{"formula": "Pt cluster of 5 atoms on the Si(111) surface, each top Si site bearing a single CH3", "case": "lowest-energy isomer identified, without surface reaction", "xc": "GGA-PBEsol", "remark": "the same calculation in r2SCAN+rVV10 missed its lab check; a larger cell may hold a lower, longer shape; rests on an intact structure that is metastable against reacting with the surface; the program warned about an electronic state; a cluster changed between flat and heaped in this method; the flat form may be barely stable, or a saddle", "Eb/n relative to isolated gas-phase atoms (positive = bound) [eV]": 3.80}
{"formula": "a 6-atom Sn cluster on α-cristobalite SiO2(101) with 4.9 single silanols per nm²", "case": "lowest form found, unreacted with the surface", "xc": "GGA-PBEsol", "remark": "the same calculation in r2SCAN+rVV10 missed its lab check; the program warned about an electronic state", "Eb/n relative to isolated gas-phase atoms (positive = bound) [eV]": 2.94}